Calculated properties

[r²SCAN ΔSCF on r²SCAN+rVV10 geometries] bare IrO2 (110) substrate, surface O atom (bonded to 3 Ir; 1.1 Å below the surface's top heavy atom; one of 12 alike) (remark: its lab check passed, but had no case like this; the thin slab distorts): O 1s core-level binding energy relative to EF (calibrated against one experimental peak) = 530.04 eV, XPS chemical shift of O 1s from the substrate component = -0.04 eV, initial-state contribution to the O 1s core-level shift relative to the substrate peak = 0.04 eV, final-state (screening) contribution to the O 1s binding energy shift from the substrate line = -0.08 eV
[PBEsol ΔSCF on r²SCAN+rVV10 geometries] low-cristobalite SiO2 (101) facet terminated by single silanols at 4.9/nm², O atom (in C6H19AlHfN3O2; bonded to H and Al; accepting an H bond from O) of the adsorbed product of the step Al-O-H* + Hf(NMe2)4 → Al-O-Hf(NMe2)3* + HNMe2 (earlier: AlMe3 monomer binds at O-H and loses Me as CH4, then H2O replaces the grafted group's Me with OH, releasing CH4 (twice)), adsorption density 0.61 nm⁻² (remark: its lab check passed, but had no case like this; the product may have lower forms): O 1s XPS binding energy referred to the vacuum level of the surface before adsorption and calibrated to a single measured peak = 537.95 eV, XPS chemical shift of O 1s from the substrate component = 0.01 eV
[r²SCAN ΔSCF on r²SCAN+rVV10 geometries] adsorbate-free (100) surface of Si0.5Ge0.5 with p(2×2)-ordered tilted dimers, O atom (bonded to H and C) of intact adsorbed hexafluoroacetylacetone (enol), adsorption density 0.82 nm⁻² (remark: its lab check passed, but had no case like this; one random arrangement of the alloy): O 1s XPS binding energy referred to the vacuum level of the surface before adsorption and calibrated to a single measured peak = 537.83 eV
[r²SCAN ΔSCF on r²SCAN+rVV10 geometries] aminated monoclinic HfO2(001), with 3.8 bridging NH2 and 3.8 bridging OH per nm², surface O atom (bonded to 2 Hf, and to Mo of the adsorbate; 0.4 Å below the adsorbate-free surface's top heavy atom) beside the adsorbed product of the step N-H* + MoO2Cl2 → N-MoO2Cl* + HCl, coverage 0.95 per nm² (remark: its lab check passed, but had no case like this; the surface is metastable, as it has a lower form; the product may have lower forms): O 1s XPS binding energy referred to the vacuum level of the surface before adsorption and calibrated to a single measured peak = 535.03 eV, XPS chemical shift of O 1s from the substrate component = 0.32 eV, initial-state contribution to the O 1s core-level shift relative to the substrate peak = 0.35 eV, final-state (screening) contribution to the O 1s binding energy shift from the substrate line = -0.03 eV